When In2GaBAs4 in I-4 is calculated with DFT (PBEsol), the formation enthalpy is -0.10 eV/atom. When Ba2HgAl2O6 in R-3m, rhombohedral is calculated with DFT (PBEsol), the calculated Eg is 0.93 eV. We ran GW (G0W0 from PBE) on SeBr in Aea2 (at 4 GPa) and found that its calculated smallest direct gap is 1.655 eV. We ran DFT (PBE) on La2AlRuO6 in R-3, rhombohedral (remark: doubtful: the average over energy may be far from the value at the Fermi level itself, and can even change the other way) and found that its electronic density of states near the Fermi level (within about 0.2 eV) is 0.472 states/eV per atom. We ran GFN1-xTB (tight binding) on ordered Si0.5Ge0.5 in P3m1, trigonal and found that its atomic volume is 23.1 Å³/atom. When MnFe2 in P-3m1 is calculated with r2SCAN meta-GGA, the atomic volume is 10.1 Å³/atom. When ordered W0.8Mo0.2 in Fmmm, orthorhombic is calculated with DFT (PBE), the a-axis length is 3.178 Å, the lattice parameter b is 4.501 Å, the c lattice constant is 22.50 Å, the ρ is 17.15 g/cc, the average nearest-neighbor distance is 2.752 Å and the minimum first-shell distance around W is 2.749 Å. When an atomically thin sheet of Mo3S5Te (+0.5% biaxial strain in its plane) is calculated with DFT (PBE), the hole effective mass mh* harmonically averaged over directions is 3.763 mₑ, the E_strained − E_unstrained is 0.519 meV per atom and the average in-plane stress (tensile positive) is 0.727 N/m.